First-principles data

Crystal; Space group; Functional; Result
YSc₂Se₄; Cmcm; r²SCAN; "reflectivity at 450 nm 29 %; reflectivity at 550 nm 21 %; reflectivity at 633 nm 18 %; reflectivity at 650 nm 17 %"
C₂₀H₂₀Cl₂N₂O₄; P1̄; r²SCAN+rVV10; "zz component of the N electric-field-gradient tensor in its principal axis system 2.30 ×10²¹ V/m²; EFG asymmetry parameter η at the N site 0.92; magnitude of e²qQ/h at the N site 1.14 MHz; position of the highest-frequency peak in the nitrogen NQR spectrum 1.11 MHz; zz component of the Cl electric-field-gradient tensor in its principal axis system 33.8 ×10²¹ V/m²; EFG asymmetry parameter η at the Cl site 0.14"
V₃WCr; C2/m; r²SCAN; "density of states at the Fermi energy including spin-orbit interaction 1.04 per eV per atom; E_coh (SOC) 4.98 eV atom⁻¹"
La₂ScGe₂; Immm; r²SCAN; "La 5d partial density of states at the Fermi level per eV per La atom 0.57; La 4f partial density of states at the Fermi level per eV per La atom 0.050; Sc 3d partial density of states at the Fermi level per eV per Sc atom 0.55; Ge 4s partial density of states at the Fermi level per eV per Ge atom 0.008; Ge 4p partial density of states at the Fermi level per eV per Ge atom 0.11"
AmTa2O7; C2/m; r²SCAN; "Am-site μ_spin magnitude (incl. SOC) 4.62 Bohr magnetons; total m_s (with SOC) 4.83 μB per formula unit"
MgRhIrIn; F-43m; r²SCAN; computed E_g^SOC 0.00 eV
ThH₂Po; Pmmn; HSE; computed band gap E_g 0.8 eV
LaBi₂O₄At; P4/mmm; r²SCAN; "zz component of the At electric-field-gradient tensor in its principal axis system 20.5 ×10²¹ V/m²; EFG asymmetry parameter η at the At site 0.00"
Y₄AuAl₁₂; Im3̄m; r²SCAN; "plasma frequency 3.53 eV; rms band velocity at the Fermi level 5.58 ×10⁵ m/s; ρλ 23.4 ×10⁻¹⁶ Ω m²"
SrCrF4; I4/mcm; r²SCAN+U; "band gap pressure coefficient 10.1 meV/GPa; computed V(dE_g/dV) -0.72 eV; computed volume deformation potential of the minimum direct band gap 0.20 eV; log-log slope of magnetic moment versus volume 0.03; bulk modulus of elasticity 71.3 GPa"
Ag₅Au₆Zn; Cmmm; r²SCAN; volume 17 Å³ per atom
Mn2FeO5; Cmcm; r²SCAN+U; "μ_Mn 3.02 Bohr magnetons; μ_Fe -3.87 Bohr magnetons"